DFT results

Within RPBE ΔSCF on r²SCAN+rVV10 geometries, a C atom (bonded to 3 H and N; one of 4 alike) of intact adsorbed Hf(NEtMe)4 on distorted, bare (100) slab of cubic TaN (θ = 0.65 nm⁻²) (remark: not checked against measurements; the thin slab distorts; the surface is metastable, as it has a lower form; the slab is probably too thin, so it may be 0.4 eV off; the hole is probably overscreened in this small cell) is found to have a core-level C 1s binding-energy shift (relative to C bonded to 3 H and N in gaseous Hf(NEtMe)4, a mean over 4 such atoms, after adding the adsorbate-free surface's work function) of -1.36 eV. Within r²SCAN ΔSCF on r²SCAN+rVV10 geometries, a C atom (bonded to 3 H and C; one of 3 alike) of intact adsorbed tBuCOOH on adsorbate-free Cu (111) facet (θ = 1.14 nm⁻²) (remark: not checked against measurements; the hole is probably overscreened in this small cell) is found to have a core-level C 1s binding-energy shift (relative to C bonded to 3 H and C in gaseous tBuCOOH, a mean over 3 such atoms, after adding the adsorbate-free surface's work function) of -0.67 eV and a final-state (screening) part of the C 1s shift (relative to C bonded to 3 H and C in gaseous tBuCOOH, a mean over 3 such atoms, after adding the adsorbate-free surface's work function) of -1.64 eV. A C atom (in C6H17HfN2O; bonded to 3 H and N; one of 2 alike) of the adsorbed product of the step O-Hf(NEtMe)3* + H2O → O-Hf(NEtMe)2(OH)* + HNEtMe (earlier: Hf(NEtMe)4 binds at O-H and loses NEtMe as HNEtMe) on (-111)-oriented monoclinic ZrO2 after surface hydroxylation (4.5 × 10¹⁴ OH/cm² in bridging sites) (θ = 0.75 nm⁻²) was studied in HSE06 ΔSCF on r²SCAN+rVV10 geometries (remark: not checked against measurements; the product may have lower forms), where its C 1s CLS referenced to C bonded to 3 H and N in free Hf(NMeEt)4, average of 4 like atoms equals -0.38 eV. Within PBEsol ΔSCF on r²SCAN+rVV10 geometries, a C atom (in C8H20N2Si; bonded to 3 H and C; C-C 1.53 Å; one of 5 alike) of reacted SiH2(NHtBu)2 (split into C8H20N2Si (on O and Ru) and 2 × H (on Ru)) on (0001) face of ruthenium with 25% of its hcp hollows filled by oxygen in a 2×2 superstructure (θ = 0.57 nm⁻²) (remark: not checked against measurements; other products may be lower) is found to have a core-level C 1s binding-energy shift (relative to C bonded to 3 H and C in gaseous SiH2(NHtBu)2, after adding the adsorbate-free surface's work function) of -0.38 eV. A C atom (in a molecule with no bond to the surface; bonded to 3 H and N; C-N 1.46 Å) of intact adsorbed Sn(NMe2)4 on TMS-functionalized α-cristobalite SiO2(101) with 2.4 O-TMS and 2.4 OH per nm² (θ = 0.61 nm⁻²) was studied in PBEsol ΔSCF on r²SCAN+rVV10 geometries (remark: not checked against measurements; one of several forms of this termination; at best metastable, as a reacted form is lower), where its C 1s core-level shift relative to C bonded to 3 H and N in gas-phase Sn(NMe2)4 equals -1.26 eV. The C_O–S_O pair in monoclinic hafnium oxide (charge +2, on the O site with 3 Hf at 2.04 to 2.14 Å, atom: C with 1 O at 1.53 Å, 1 S at 1.84 Å and 2 Hf at 2.16 to 2.30 Å, part of the defect) was studied in r²SCAN ΔSCF (remark: such values missed their lab check), where its ΔE_B(C 1s) relative to C_i (q = +4) equals -7.09 eV, its C 1s initial-state CLS vs. C_i (q = +4) equals -5.95 eV and its core-hole screening contribution to the C 1s binding-energy shift with respect to the carbon interstitial with charge +4 equals -1.14 eV. A C atom (bonded to H, 2 C and Ru; one of 5 alike) of intact adsorbed RuCp2 on adsorbate-free Mo (110) facet (θ = 0.89 nm⁻²) was studied in RPBE ΔSCF on r²SCAN+rVV10 geometries (remark: not checked against measurements; partly dissociated, with a bond stretched by over 18%), where its C 1s CLS (reference: C bonded to H, 2 C and Ru in RuCp2 gas, adsorbate-free surface WF added) equals -0.92 eV. A C atom (bonded to H, C and N; one of 2 alike) of intact adsorbed pyridine on clean Si(111)-(2×2) adatom–rest-atom surface (θ = 0.65 nm⁻²) was studied in r²SCAN ΔSCF on r²SCAN+rVV10 geometries (remark: not checked against measurements; the real surface's full reconstruction is left out; less sure, as electrons probably drifted into a level that the hole pulls down), where its C 1s binding energy shift with respect to C bonded to H, N and C in pyridine vapor equals -1.69 eV and its final-state (screening) part of the C 1s shift (relative to C bonded to H, N and C in gaseous pyridine) equals -2.23 eV. Within r²SCAN ΔSCF on r²SCAN+rVV10 geometries, a C atom (in C3H10AlN2O; bonded to H, O and 2 C) of the adsorbed product of the step N-AlMe(OiPr)* + N2H4 → N-Al(OiPr)(NHNH2)* + CH4 (earlier: AlMe2(OiPr) monomer binds at N-H and loses Me as CH4) on AlN(10-10) surface with every topmost Al capped by one NH2 and every topmost N by one H (θ = 1.08 nm⁻²) (remark: not checked against measurements; the product may have lower forms) is found to have a C 1s core-level shift with respect to C bound to H, O and 2 C in gas-phase dimethylaluminum isopropoxide of -0.99 eV, an initial-state part of the C 1s shift (relative to C bonded to H, O and 2 C in gaseous AlMe2(OiPr)) of 0.07 eV and a final-state (screening) contribution to the C 1s core-level binding-energy shift relative to C bonded to H, O and 2 C in gaseous AlMe2(OiPr) of -1.06 eV. A C atom (in C6H14N; bonded to 3 H and C; one of 4 alike) of the adsorbed product of the step SiH3(NiPr2) → SiH3* + NiPr2* on clean GaAs(110) surface (θ = 0.74 nm⁻²) was studied in PBEsol ΔSCF on r²SCAN+rVV10 geometries (remark: not checked against measurements; the product may have lower forms), where its C 1s BE shift (reference: C attached to C and 3 H in SiH3(NiPr2) vapor) equals -1.33 eV. Within r²SCAN ΔSCF on r²SCAN+rVV10 geometries, a C atom (bonded to 3 H and Si; one of 2 alike) of intact adsorbed SiMe2(NMe2)2 on clean MgO(100) surface (θ = 0.71 nm⁻²) (remark: not checked against measurements) is found to have a C 1s BE shift referenced to C attached to 3 H and one Si in BDMADMS vapor of -0.09 eV, a C 1s core-electron binding-energy shift excluding final-state effects, relative to C coordinated by 3 H and Si in gas-phase SiMe₂(NMe₂)₂ of 0.80 eV and a ΔE_final(C 1s) (screening part of the BE shift, vs C bonded to 3 H and Si in gas-phase SiMe2(NMe2)2) of -0.89 eV. A C atom (in C6H18N3Zr; bonded to 2 H, N and C; one of 2 alike) of the adsorbed product of the step N-Zr(NEtMe)3* + NH3 → N-Zr(NH2)(NEtMe)2* + HNEtMe (earlier: Zr(NEtMe)4 binds at N-H and loses NEtMe as HNEtMe) on β-Si3N4(0001) with 6.0 NH2 and 6.0 NH per nm² (coverage 0.67 per nm²) was studied in HSE06 ΔSCF on r²SCAN+rVV10 geometries (remark: not checked against measurements; the product may have lower forms), where its ΔE_B(C 1s) relative to gas-phase tetrakis(ethylmethylamino)zirconium (C bonded to 2 H, N and C) equals -1.57 eV. A C atom (bonded to 3 H and N; one of 4 alike) of intact adsorbed SiMe2(NMe2)2 on clean In0.5Ga0.5As(110) surface (θ = 0.69 nm⁻²) was studied in r²SCAN ΔSCF on r²SCAN+rVV10 geometries (remark: not checked against measurements; the alloy is an ordered stand-in), where its C 1s BE shift referenced to C attached to 3 H and one N in BDMADMS vapor equals -0.20 eV, its C 1s core-electron binding-energy shift excluding final-state effects, relative to C coordinated by 3 H and N in gas-phase SiMe₂(NMe₂)₂ equals 0.99 eV and its ΔE_final(C 1s) (screening part of the BE shift, vs C bonded to 3 H and N in gas-phase SiMe2(NMe2)2) equals -1.19 eV. Within PBEsol ΔSCF on r²SCAN+rVV10 geometries, a C atom (in C4H10O2P; bonded to 3 H and C) of reacted BuPO3H2 (split into C4H10O2P (on W) and OH (on W)) on bare W(110) (coverage 0.67 per nm²) (remark: not checked against measurements; other products may be lower) is found to have a core-level C 1s binding-energy shift (relative to C bonded to 3 H and C in gaseous BuPO3H2, after adding the adsorbate-free surface's work function) of -1.16 eV. Within HSE06 ΔSCF on r²SCAN geometries, Ir_Si in 4H-silicon carbide (4H polytype, charge +1, on the Si site with 4 C at 1.88 to 1.89 Å, atom: C with 3 Si at 1.90 Å and 1 Ir at 1.98 Å, 2.0 Å from the defect) (remark: such values missed their lab check) is found to have a C 1s BE shift referenced to the same crystallographic site in the pristine host of 1.02 eV and a C 1s core-level shift with respect to the site-averaged pristine bulk value of 0.99 eV. A C atom (in C2H5Zn; bonded to 2 H, C and Zn) of reacted ZnEt2 (split into C2H6OZn (with OH from the slab, on O) and C2H5 (on Ge)) on Ge(100)-(2×1) with every dimer capped by one OH and one H, the OH groups aligned on one side of the row (θ = 0.78 nm⁻²) was studied in r²SCAN ΔSCF on r²SCAN+rVV10 geometries (remark: not checked against measurements; other products may be lower), where its CLS of C 1s relative to C bonded to 2 H, C and Zn in diethylzinc vapour equals -1.11 eV, its ΔE_IS(C 1s) relative to C bonded to 2 H, C and Zn in ZnEt2 gas equals 0.23 eV and its final-state (screening) part of the C 1s shift (relative to C bonded to 2 H, C and Zn in gaseous ZnEt2) equals -1.34 eV.